Simulation summary

According to DFT (PBE), SnGeTeSe (Cm) has a cell parameter a of 7.710 Å, a b lattice parameter of 4.250 Å, a c-axis length of 14.14 Å, a crystallographic density Dx of 5.817 g cm⁻³, a mean NN distance of 2.808 Å and a conventional unit cell angle β of 101.4 °.